| crystal | case | functional | remark | result |
|---|---|---|---|---|
| otherwise H-covered Si(110) | band of the As-H stretch of AsH2 bonded to Ge (one mode per cell) at the reacting site after the step AsH3(g) → AsH2* + H* (at two bonded surface atoms (bare Ge and bare Ge)), 1.3 nm² cell | r2SCAN+rVV10 | the product may have lower forms | harmonic vibrational frequency 2210 cm⁻¹; anharmonic wavenumber estimated from a Morse potential 2134 cm⁻¹; harmonic frequency of the deuterated isotopologue (D replacing H) 1574 cm⁻¹ |
| wurtzite GaN | silicon dopant on a gallium site adjacent to a native nitrogen interstitial, charge +1, Cs symmetry, local vibrational mode: the 9th highest of 11, in a phonon gap | r2SCAN | its lab check passed, but had no case like this | harmonic frequency 399 cm⁻¹; harmonic LVM frequency (defect nitrogen as ¹⁵N instead of ¹⁴N) 399 cm⁻¹; harmonic frequency with the defect's ²⁸Si replaced by ³⁰Si 394 cm⁻¹ |